4H-SiC [P63mc], Ga on Si's site next to S on C's site, 4H polytype, charge 0, Cs symmetry, atom: the defect's S, with 3 Si and 1 Ga as neighbours
functional: DFT-r2SCAN
maximum eigenvalue of the atom's 3×3 on-site Hessian block (all other atoms frozen): 21.1 eV/Å²
on-site IFC (intermediate axis, other atoms fixed): 19.5 eV/Å²
lowest eigenvalue of the single-atom Hessian (all other atoms frozen): 16.0 eV/Å²